DFT results

Crystal, Symmetry, Theory, Remark, Energy of mixing from La3YSb4 and La3YBi4 in the Cmmm structure [meV/atom]
orthorhombic La₃YBi₃Sb, No. 38, hybrid DFT (HSE06), doubtful: it includes the strain energy of another functional's geometry, 2.191
orthorhombic La₃YBiSb₃, No. 38, hybrid DFT (HSE06), doubtful: it includes the strain energy of another functional's geometry, 0.097